| compound | symmetry | system | method | remark | result |
|---|---|---|---|---|---|
| beta-Ga2O3 | C2/m | Cu on Ga's site, in its lowest form at each charge | DD-r²SCAN | the supercell may bias an open shell's anisotropy; not checked against measurements | algebraically smallest eigenvalue of Pij, the elastic dipole tensor, in the -1 charge state with EF at the valence-band edge (positive if the crystal expands) 2.0 eV; intermediate principal value of the elastic dipole tensor (positive = expansive) for charge state -1, Fermi level at the VBM 3.4 eV; maximum eigenvalue of the elastic dipole tensor Pij for q = -1 and EF = E_VBM (positive = expansive) 6.7 eV |
| step Co(CH3CH(CH2)NC(CH3)NCH(CH3)CH3)* → Co* + CH3CH(CH2)NC(CH3)NCH(CH3)CH3* on the Al/Co-terminated CoAl(110) surface | - | - | rev-vdW-DF2 | this method missed its lab check; the program warned about an electronic state; the barrier may be far too high, as the path may not begin at the reactant's lowest pose; DFT didn't follow the whole path | activation energy from the adsorbed reactant 0.86 eV |
| an isolated pair of neutral Cr and Y atoms | - | lowest electronic state found, positive if the Y end is positive | scalar-relativistic r²SCAN | - | net electric dipole at a pair distance of 0.25 Å 2.73 D; net electric dipole at a pair distance of 0.3 Å 2.62 D; net electric dipole at a pair distance of 0.35 Å 2.61 D; net electric dipole at a pair distance of 0.4 Å 2.05 D; net electric dipole at a pair distance of 0.45 Å 0.89 D; net electric dipole at a pair distance of 0.5 Å -1.17 D |
| C–N bond scission of adsorbed CN to C* and N* on Rh(211) | - | - | harmonic transition-state theory on rev-vdW-DF2 | this method missed its lab check on barriers | log10(kf/s⁻¹) at 200 °C -4.0; log10(kf/s⁻¹) at 300 °C -1.0; log10(kf/s⁻¹) at 400 °C 1.0; log₁₀(k_−1/s⁻¹), reverse step, per site with θ = 1 for each reacting adsorbate, T = 300 °C -1.5 |
| the reaction TiHBr3* + H* → TiBr3* + H2* on Al-terminated Al3Ti(110) | - | - | rev-vdW-DF2 | this method puts whole depositions too far uphill; the program warned about an electronic state | reaction energy relative to isolated adsorbed species, without coadsorbate interactions 0.60 eV |
| gaseous GeHF | - | name: fluorogermylene | ωB97X-D3(BJ) | - | r(Ge-H) 1.601 Å; r(Ge-F) 1.760 Å; angle subtended at Ge by F and H 94 degrees |
| otherwise uncovered silicon (001) surface with 2×1 periodicity | - | reaction AsH2* → AsH* + H* (decomposition of an adsorbed fragment; the group's H moves to a surface Si atom that is two bonds from its site, and its As atom bonds to a surface Si atom that is two bonds from its site) at the two atoms of one dimer (Si-AsH2 and Si-H), slab model with a 2.36 nm² lateral cell | r²SCAN+rVV10 | this method missed its lab check on barriers; a bare dimer is flat rather than buckled in some state; a spin crossing wasn't calculated; its electronic state is in doubt | reverse barrier 1.37 eV |
| amorphous TiO2 with 4.1 OH per nm² | - | reaction Ru(tmm)(CO)3 → Ru(tmm)(CO)2* + CO (Ru(tmm)(CO)3 = tricarbonyl(trimethylenemethane)ruthenium), 1.46 nm² cell | r²SCAN+rVV10 | one patch of a glass that a learned potential made | q_Bader of the reacting O atom at the transition state -1.17 e; q_Bader of the reacting Ru atom at the transition state 0.86 e; q_Bader of the reacting C atom at the transition state 1.12 e |
| gas-phase dissociative electron attachment e⁻ + Pd(acac)2 → Pd(acac)⁻ + acac | - | acac: acetylacetonato | PBE0-D3(BJ)//ωB97X-D3(BJ) | not checked against measurements | thermochemical reaction threshold ΔE(0 K) 2.75 eV |
| amorphous gallium zinc oxide with an atomic Ga:Zn ratio of 1:2 | - | Zn atom (bonded to 4 O; 2.74 Å from the defect) at an O vacancy holding one H (charge +1; as H on metal; the missing O was bonded to 2 Ga and 2 Zn; nearest metals Ga at 1.7 Å, Zn at 2.5 Å, Zn at 2.7 Å, Zn at 3.4 Å and Ga at 3.6 Å) | r2SCAN meta-GGA | not checked against measurements; a learned potential made the glass; includes a lasting rearrangement of the glass; without the cell's charged background, about 0.2 eV higher per unit of positive charge; with the core hole its sign may differ | Zn 1s XPS binding energy shift (initial-state approximation) referenced to the mean of all Zn sites in the defect-free film 0.20 eV; initial-state ΔBE(Zn 1s) vs. the same atom without the defect 0.07 eV |
| hexagonal GaN | - | V_Ga–O_N, Cs geometry, charge q = -2 | r2SCAN meta-GGA | - | average distance between the defect O atom and 3 neighboring Ga atoms 1.903 Å; total spin moment m_spin 0 μB |
| amorphous Ta2O5 with 4.7 OH/nm² | - | reaction [C2H5O]* + Ru(EtCp)2 → EtCp* + [C2H5O]Ru(EtCp) (Ru(EtCp)2 = bis(ethylcyclopentadienyl)ruthenium) at a full inhibitor layer of ethanol (bound by EtOH + OH* → C2H5O* + H2O; 4.7 per nm²), less one molecule per cell,, 1.27 nm² of surface per supercell | ωB97M-V//r²SCAN+rVV10 | not checked against measurements; one patch of a glass that a learned potential made; the slab has a lower form | E(separated products) − E(separated reactants) 2.64 eV |
| dissociation of TaHCl4 into TaHCl3 and Cl in the gas phase | - | - | ωB97M-V//ωB97X-D3(BJ) | not checked against measurements | 0 K bond dissociation energy 3.87 eV |
| Ru (0001), bare | - | reaction RuCpEt(CO)2 → C9H9O2Ru* + H* (by C-H scission; RuCpEt(CO)2 = dicarbonyl(cyclopentadienyl)(ethyl)ruthenium) at a full inhibitor layer of acetic acid (bound by AcOH → C2H3O2* + ½ H2; 7.6 per nm²), less one molecule per cell,, 1.57 nm² of surface per supercell | optB88-vdW//r²SCAN+rVV10 | not checked against measurements | saddle-point energy relative to the isolated reactants 0.69 eV; activation barrier relative to the adsorbed state 1.33 eV; ETS(inhibited) − ETS(uninhibited), each at its best site 2.92 eV |
| tungsten silicide W5Si3 | I4/mcm | random substitution of silicon by tungsten, c = 6.2/100 per lattice site, or 17% relative to Si sites only | DFT (PBEsol) | - | electronic density of states at the Fermi energy, N(EF) 0.59 states/(eV atom) |
| the gas-phase dissociation GeCl(OH)⁻ → GeCl + OH⁻ | - | - | ωB97M-V//ωB97X-D3(BJ) | not checked against measurements | dissociation energy at 0 K 3.48 eV |
| diamond-cubic Ge | Fd-3m | Hf_Ge, q = 0, Hf displaced into an interstitial–vacancy-like geometry, n_def = 1 × 10²⁰ cm⁻³ | HSE06 (partly with r²SCAN force constants) + T-matrix and Boltzmann transport | the same calculation in r2SCAN missed its lab check; rough, as its electronic state depends on the k-points | kL (T = 300 K, boundary scattering length 20 nm) 5.01 W/mK; kL (T = 300 K, boundary scattering length 100 nm) 7.38 W/mK; kL (T = 300 K, boundary scattering length 1000 nm) 9.48 W/mK |
| aqueous cleavage of the Si-O bond of SiF3-OSO2OH (a cluster model of SiO2 in sulfuric acid) by water (helped by H3PO4) | - | associative attack at 1 molar etchant, with 3 more water molecules included explicitly | r²SCAN-D4/SMD//B3LYP-D4 | this method missed its lab check; in ωB97M-V/SMD it lies below a neighboring minimum, so is no barrier from that side | relative Gibbs energy of the third transition state (hydrogen transfer, 25 °C, separated reactants = 0) -60.9 kJ/mol |
| an isolated pair of neutral Ni and Au atoms | - | lowest electronic state found, classical scattering by the repulsive part of the potential, Au striking Ni at rest, by laboratory energy | scalar-relativistic r²SCAN | not checked against measurements | nuclear stopping power per unit atomic number density at 436 eV 681 eV Å²; nuclear stopping power per unit atomic number density at 1307 eV 1320 eV Å²; nuclear stopping power per unit atomic number density at 4356 eV 2510 eV Å²; nuclear stopping power per unit atomic number density at 13068 eV 4240 eV Å² |
| amorphous indium gallium zinc oxide with an atomic ratio of In:Ga:Zn = 1:1:4 | - | Zn atom (bonded to 4 O; to 5 O without the defect; 2.39 Å from the defect) at an O vacancy (charge +2; the missing O was bonded to 2 In and 2 Zn; nearest metals Zn at 2.4 Å, In at 2.4 Å, In at 2.4 Å, Zn at 2.9 Å and Zn at 3.4 Å) | HSE06 on r²SCAN geometries | such values missed their lab check; a learned potential made the glass | C_Q (e²qQ/h) of ⁶⁷Zn 15.4 MHz |
| zinc-blende ZnSe | - | Sn_Zn, 1E20 defects/cc, defect charge +2, free-carrier scattering off | r²SCAN + T-matrix and Boltzmann transport | this method missed its lab check on dopants that give free carriers; the defect's scattering is probably a little low; the change in the bonds probably reaches beyond the atoms calculated | phonon thermal conductivity at 200 K 21.2 W/mK; phonon thermal conductivity at 400 K 10.9 W/mK; phonon thermal conductivity at 600 K 7.08 W/mK |
| CHCHCHCHC* → CHCHC* + C2H2* on Mo(321) | - | - | optB88-vdW//rev-vdW-DF2 | not checked against measurements | reaction energy relative to isolated adsorbed species, without coadsorbate interactions -0.61 eV |
| reaction H2* → 2 H* on Ni/Si-terminated NiSi(111) precovered with 5.2 H per nm² | - | slab area 1.16 × 10⁻¹⁴ cm² per cell | rev-vdW-DF2 | this method missed its lab check on clean surfaces' barriers; the layer rearranges into a higher form than its reference, and a lower one may exist; the search may have missed a lower arrangement of the layer | activation energy from the adsorbed reactant 0.58 eV; Ea of the reverse step, with the products adsorbed apart as the reference 0.49 eV; apparent activation energy relative to the gas-phase reactant 0.50 eV |
| inward diffusion of C at the Si-terminated Mo3Si(110) surface | - | 1.5 C atoms/nm², from its most stable site on the surface to that up to 2.15 Å deep | RPBE + harmonic transition-state theory on rescaled rev-vdW-DF2 geometries and vibrations | not checked against measurements | log₁₀[k(200 °C)/s⁻¹] 5.4; log₁₀[k(300 °C)/s⁻¹] 6.7; log₁₀[k(400 °C)/s⁻¹] 7.6 |
| gaseous RuCl2 | - | name: ruthenium dichloride | ωB97M-V//ωB97X-D3(BJ) | - | ground-state 2S + 1 value 5 |
| interstitially incorporated K in amorphous Al3O3N | - | net charge +1, mean of per-cell minimum-energy sites | r2SCAN meta-GGA | a learned potential made the glass | net Bader charge of K 0.79 e; total magnetization 0 μB |
| gaseous MnOF | - | name: fluorooxomanganese | ωB97M-V//ωB97X-D3(BJ) | not checked against measurements; spin-contaminated | vertical ionization energy 10.65 eV; adiabatic IP 10.39 eV; vertical electron affinity EA_v 2.14 eV; AEA 2.26 eV; vertical detachment energy of the anion 2.43 eV |
| gaseous GaMe(NiPr2) | - | name: (diisopropylamido)(methyl)gallium | r²SCAN-D4//ωB97X-D3(BJ) | not checked against measurements | vertical ionization energy 7.06 eV; adiabatic IP 5.47 eV; vertical electron affinity EA_v 0.67 eV; AEA 1.18 eV; vertical detachment energy of the anion 1.46 eV |
| bixbyite Dy2O3 | - | Ta_Dy, Wyckoff 24d, CN = 6 (O), d_avg = 2.28 Å | r²SCAN with HSE06 band edges | - | q_max (stable charge states) 2 e; lowest thermodynamically stable charge state -1 e |
| pristine m-HfO2(-111) | - | ordered monolayer of the carboxylic acid C13H26O2 (R-COOH → RCOO* + H*, R = dodecyl, H* on a surface anion) | BEEF-vdW on rev-vdW-DF2 geometries | this kind of calculation missed its lab check | optimal packing density in terms of energy per molecule, comparing 2.29 and 4.58 2.29 molecules/nm² |
| TiN(111), with a full layer of O in the places of the next N, and H on one O in three | - | bis(dimethylamino)dimethylsilane adsorbed, 0.93 nm² cell, gas at 10 Pa | transition-state theory on optB88-vdW//r²SCAN+rVV10 | not checked against measurements | base-10 logarithm of the equilibrium fractional coverage of the intact adsorbate at 250 °C, without reactions -2.4 |
| 2H-MoS2 | - | Ta_Mo–N_S, 2H polytype, at the measured lattice, charge 0, Cs symmetry, local vibrational mode: the 4th highest of 4, mostly of atoms other than the defect's N, in a phonon gap | r2SCAN meta-GGA | - | squared amplitude of the normalized mass-weighted eigenvector on a Ta atom 2.01 Å from the defect N 0.05 |